formula & space group & case & functional & density of states within about 0.4 eV of the Fermi level [states/eV per atom] \\
\hline
monoclinic Cu₉In₂Sc & #12 & neutral copper vacancy (VCu) (site 3 of 3), simulation box of 36 atoms & r2SCAN+rVV10+SOC & 0.465 \\
ZrNbAlC & P63mc & Ge substituting for Al, 1 in 8 & HSE & 0.273 \\
orthorhombic Ba₄GaO & #31 & - & HSE & 0.729 \\
hexagonal Sb₃Zr₅ & #193 & - & r2SCAN+rVV10 & 0.803 \\
monoclinic BiC₄Y₈ & #12 & - & MVS & 0.643 \\
tetragonal Ag₂Pd₉Sn & #123 & neutral helium at an interstitial site (Heᵢ), simulation box of 24 atoms & GGA-PBEsol & 0.828 \\
cubic OY₃Zr & #221 & neutral zirconium vacancy (VZr), simulation box of 40 atoms & HSEsol & 0.972 \\
trigonal Hf₃Se₈Ta & #164 & neutral antisite tantalum on the hafnium sublattice (TaHf) (site 2 of 2), simulation box of 36 atoms & HSE06+D3(BJ) & 0.269 \\
orthorhombic Hf₃Ni₄Si₄ & #71 & neutral nickel vacancy (VNi), simulation box of 33 atoms & HSE & 0.266 \\
hexagonal Au₁₅Pt & #187 & - & r²SCAN & 0.306 \\
hexagonal PtSi₃Y₂ & #191 & substitutional gold on the platinum site (AuPt), 1 of 4 replaced & SOGGA & 0.337 \\
orthorhombic BN₂Ti₄ & #63 & neutral titanium vacancy (VTi) (next to 3 N), simulation box of 42 atoms & r2SCAN+D3(BJ) & 0.474 \\
orthorhombic CGeSi₈ & #44 & substitutional arsenic on the silicon site (AsSi) (site 5 of 8), 1 of 40 replaced & r2SCAN+SOC & 0.128 \\
cubic Laves phase Cr₂Ta & - & substitutional lithium on the chromium site (LiCr), 1 of 16 replaced & GGA-PBEsol & 0.839 \\
MgRuAs & P4/nmm & - & HISS & 0.377 \\
cubic AlTi₇ & #225 & substitutional gallium on the aluminum site (GaAl), 1 of 4 replaced & DFT-LDA & 1.536 \\